According to PBEsol, NiAg (space group Pmma) (spins alternating (100) planes) has an atomic volume of 13.5 Å³ per atom.